| crystal | space group | system | functional | surface energy γ [J/m2] |
|---|---|---|---|---|
| NO2F | Aea2 | (111) surface | r2SCAN+rVV10 | 0.04 |